Simulation summary

Compound & Case & Theory & Remark & Result \\
\hline
N$_{2}$H$_{4}$ on CO-precovered Mo(110) (12.5 CO/nm²) & supercell area of 1.12 nm² & rev-vdW-DF2 & - & net Bader charge of the adsorbate 0.25 e; adsorption-induced work function change -0.24 eV; largest harmonic frequency of the adsorbed species 3328 1/cm \\
HCOOH on Ir(111) in the presence of preadsorbed EtCp (1.9 ligands/nm²) & supercell area of 1.61 nm² & rev-vdW-DF2 & - & net Bader charge of the adsorbate -0.09 e; adsorption-induced work function change 0.02 eV; largest harmonic frequency of the adsorbed species 3005 1/cm \\
ring fragment cyclo[C(CH$_{3}$)(Si)CHCHCHCH] on Si-terminated ZrSi$_{2}$(021), axes c < a < b & - & rev-vdW-DF2 & - & net Bader charge of the adsorbate -0.16 e; adsorption-induced work function shift Δφ for a surface area of 0.92 nm² per adsorbate -0.60 eV; largest harmonic frequency of the adsorbed species 3133 1/cm \\
Rh(C$_{2}$H$_{4}$) on Al/Rh-terminated RhAl(110) with 4.0 preadsorbed Al(CH$_{3}$) per nm² & supercell area of 1.01 nm² & rev-vdW-DF2 & - & net Bader charge of the adsorbate -1.96 e; adsorption-induced work function change 0.13 eV; largest harmonic frequency of the adsorbed species 3137 1/cm \\
Si(OEt)4 adsorbed on bare In0.5Ga0.5As(110) & molecular adsorption, coverage 0.51 nm⁻² & r²SCAN+rVV10 & the alloy is an ordered stand-in & net Bader charge of the adsorbate -0.04 e; VL shift upon adsorption -0.96 eV \\
SiHI$_{2}$ adsorbed on the Si-terminated (111) face of CoSi$_{2}$ after preadsorption of 1.8 PF$_{3}$ species per nm² & supercell area of 1.12 nm² & rev-vdW-DF2 & - & net Bader charge of the adsorbate -0.04 e; adsorption-induced work function change 0.12 eV; largest harmonic frequency of the adsorbed species 2086 1/cm \\
SiH4 adsorbed on Si-terminated NbSi2(10-12) precovered with 5.2 I per nm² & 1.53 nm² cell & rev-vdW-DF2 & the layer rearranges into a higher form than its reference, and a lower one may exist & net Bader charge of the adsorbate -0.62 e; adsorption-induced work function change 0.11 eV; largest harmonic frequency of the adsorbed species 2168 1/cm \\
Ru(hfac)2(CO)2 adsorbed on Ru(0001) precovered with 5.0 H per nm² & 1.59 nm² cell, hfac: hexafluoroacetylacetonate & rev-vdW-DF2 & the search may have missed a lower arrangement of the layer & net Bader charge of the adsorbate -1.77 e; adsorption-induced work function change 0.25 eV; largest harmonic frequency of the adsorbed species 3060 1/cm \\
atomic O coadsorbed with 9.9 preadsorbed F atoms per nm² on Rh(111) & supercell area of 1.01 nm² & rev-vdW-DF2 & - & net Bader charge of the adsorbate -0.65 e; adsorption-induced work function change 0.03 eV; largest harmonic frequency of the adsorbed species 513 1/cm \\
SiH$_{3}$N(CH$_{3}$)$_{2}$ adsorbate on Si-terminated TaSi$_{2}$(10$\bar{1}$2) bearing 17.7 Ta atoms nm⁻² & supercell area of 1.53 nm² & rev-vdW-DF2 & an adsorbed state may be short-lived; it may split as it lands; the layer has a lower arrangement that the search missed & net Bader charge of the adsorbate -0.98 e; adsorption-induced work function change -0.34 eV; largest harmonic frequency of the adsorbed species 3032 1/cm \\
SiH$_{4}$ on PtSi(011) (axes b < a < c), Si termination, precovered with 17.7 Pt per nm² & supercell area of 1.58 nm² & rev-vdW-DF2 & an adsorbed state may be short-lived; it may split as it lands & net Bader charge of the adsorbate 0.05 e; adsorption-induced work function change -0.20 eV; largest harmonic frequency of the adsorbed species 2189 1/cm \\
Ni(111) with adsorbed N$_{2}$O and no other surface species or termination layer & molecular adsorption, coverage 1.20 nm⁻² & r²SCAN+rVV10 & at best metastable, as a reacted form is lower in r2SCAN+rVV10 & net Bader charge of the adsorbate -1.15 e; work function change upon adsorption 0.51 eV; adsorbate spin magnetic moment from Hirshfeld partitioning (absolute value) 0.09 Bohr magnetons \\
atomic nitrogen on the aluminum/cobalt-terminated CoAl(110) surface precovered with iodine at 3.3 atoms/nm² & supercell area of 0.91 nm² & rev-vdW-DF2 & - & net Bader charge of the adsorbate -1.63 e; adsorption-induced work function change -0.09 eV; largest harmonic frequency of the adsorbed species 785 1/cm \\
atomic I adsorbed on Ni/Si-terminated NiSi(111) precovered with 0.6 iPr-dad per nm² & 1.54 nm² cell, iPr-dad: 1,4-diisopropyl-1,4-diazabutadiene & rev-vdW-DF2 & - & net Bader charge of the adsorbate -0.48 e; adsorption-induced work function change 0.16 eV; largest harmonic frequency of the adsorbed species 125 1/cm \\
CH$_{2}$CCH$_{2}$ adsorbate on Si-terminated NiSi$_{2}$(111) bearing 15.6 Ni atoms nm⁻² & supercell area of 1.15 nm² & rev-vdW-DF2 & - & net Bader charge of the adsorbate -0.48 e; adsorption-induced work function change -0.17 eV; largest harmonic frequency of the adsorbed species 3052 1/cm \\
SiH$_{2}$Cl$_{2}$ adsorbate on RuSi(110) in the CsCl structure, terminated by both Ru and Si, carrying 7.2 preadsorbed Cl per nm² & supercell area of 0.97 nm² & rev-vdW-DF2 & the layer rearranges into a higher form than its reference, and a lower one may exist & net Bader charge of the adsorbate 0.08 e; adsorption-induced work function change 0.02 eV; largest harmonic frequency of the adsorbed species 1748 1/cm \\
AlH on η2-CuAl(001) with mixed Al/Cu termination (cell axes ordered b < c < a) & - & rev-vdW-DF2 & - & net Bader charge of the adsorbate -0.29 e; adsorption-induced work function shift Δφ for a surface area of 1.23 nm² per adsorbate 0.17 eV; largest harmonic frequency of the adsorbed species 1207 1/cm \\
N2 adsorbed on bare β-Si3N4(0001) & coverage 0.67 per nm², intact & r²SCAN+rVV10 & the surface is metastable, as it has a lower form & net Bader charge of the adsorbate -0.06 e; VL shift upon adsorption -0.34 eV \\
XeF2 adsorbed on aminated monoclinic HfO2(001), with 3.8 bridging NH2 and 3.8 bridging OH per nm² & coverage 0.95 per nm², intact & r²SCAN+rVV10 & the surface is metastable, as it has a lower form; at best metastable, as a reacted form is lower in r2SCAN+rVV10 & net Bader charge of the adsorbate -0.04 e; VL shift upon adsorption -0.18 eV \\
SiH$_{2}$Cl$_{2}$ on clean monoclinic WO$_{3}$(001) & molecular adsorption, coverage 0.92 nm⁻² & r²SCAN+rVV10 & at best metastable, as a reacted form is lower in r2SCAN+rVV10 & net Bader charge of the adsorbate 0.06 e; VL shift upon adsorption -0.29 eV \\
H_ad on the Al/Ru-terminated (110) facet of RuAl & - & rev-vdW-DF2 & - & net Bader charge of the adsorbate -0.38 e; adsorption-induced work function shift Δφ for a surface area of 1.01 nm² per adsorbate 0.01 eV; largest harmonic frequency of the adsorbed species 1154 1/cm \\
SiH$_{3}$SiH$_{2}$SiH$_{2}$ on the Si-terminated (111) facet of TiSi$_{2}$ (C54 structure) after preadsorption of 1.7 C$_{6}$H$_{6}$ per nm² & supercell area of 1.82 nm² & rev-vdW-DF2 & an adsorbed state may be short-lived & net Bader charge of the adsorbate -0.59 e; adsorption-induced work function change 0.24 eV; largest harmonic frequency of the adsorbed species 2107 1/cm \\
MoO2Cl2 adsorbed on bare Ge(111), with adatoms and rest atoms (2×2) & coverage 0.60 per nm², intact & r²SCAN+rVV10 & partly dissociated, with a bond stretched by over 18%; a bond of the surface opens & net Bader charge of the adsorbate -1.21 e; VL shift upon adsorption 0.27 eV; adsorbate spin magnetic moment from Hirshfeld partitioning (absolute value) 0.88 Bohr magnetons \\
Si3H8 adsorbed on Si-terminated MnP-type RhSi(011) (axes b < a < c) precovered with 4.4 CH2CHCH2 per nm² & supercell area of 1.58 nm² & rev-vdW-DF2 & - & net Bader charge of the adsorbate 0.01 e; adsorption-induced work function change -0.07 eV; largest harmonic frequency of the adsorbed species 2163 1/cm \\
HNMe2 adsorbed on GaAs(100)-(2×2), ending in As dimers with one H each & coverage 0.78 per nm², intact & r²SCAN+rVV10 & - & net Bader charge of the adsorbate 0.05 e; VL shift upon adsorption -0.33 eV \\
CH2C(O)CHCCH adsorbed on Al-terminated NiAl(100) & - & rev-vdW-DF2 & - & net Bader charge of the adsorbate -3.38 e; adsorption-induced work function shift Δφ for a surface area of 1.0 nm² per adsorbate -0.27 eV; largest harmonic frequency of the adsorbed species 3075 1/cm \\
Al(CH3)3 adsorbed on Al-terminated θ-CuAl2(001) precovered with 2.2 Me-amd per nm² & 1.83 nm² cell, Me-amd: N,N'-dimethylacetamidinate & rev-vdW-DF2 & the layer has a lower arrangement that the search missed & net Bader charge of the adsorbate -0.25 e; adsorption-induced work function change 0.33 eV; largest harmonic frequency of the adsorbed species 3014 1/cm \\
Cl adatom on the Si-terminated (011) facet of IrSi, with lattice parameters b < a < c and 8.9 Cl atoms per nm² preadsorbed & supercell area of 1.57 nm² & rev-vdW-DF2 & - & net Bader charge of the adsorbate -0.69 e; adsorption-induced work function change 0.00 eV; largest harmonic frequency of the adsorbed species 336 1/cm \\
PH3 adsorbed on GaN(0001), with three F for every four top Ga atoms & coverage 0.95 per nm², intact & r²SCAN+rVV10 & the slab has an unscreened polarization field; a bond of the surface opens & net Bader charge of the adsorbate 0.40 e; VL shift upon adsorption -0.29 eV \\
SiH$_{3}$ on Co/Si-terminated CoSi(100) with 3.4 preadsorbed CH$_{2}$CHCH$_{2}$ per nm² & supercell area of 1.17 nm² & rev-vdW-DF2 & the layer rearranges into a higher form than its reference, and a lower one may exist & net Bader charge of the adsorbate -0.02 e; adsorption-induced work function change 0.08 eV; largest harmonic frequency of the adsorbed species 2098 1/cm \\
CO* on Si-precovered Ni-terminated δ-Ni$_{2}$Si(100) (cell axes ordered b < a < c, 15.3 Si per nm²) & supercell area of 1.05 nm² & rev-vdW-DF2 & the surface itself rearranges & net Bader charge of the adsorbate -2.07 e; adsorption-induced work function change 0.12 eV; largest harmonic frequency of the adsorbed species 1087 1/cm \\
hexafluoroacetylacetone (enol) adsorbed on fluorinated rutile SnO2(110), with 4.7 terminal F and 4.7 bridging F per nm² & coverage 0.78 per nm², intact & r²SCAN+rVV10 & the gap nearly closes, so it's sensitive to the cell and method & net Bader charge of the adsorbate 0.03 e; VL shift upon adsorption -0.39 eV \\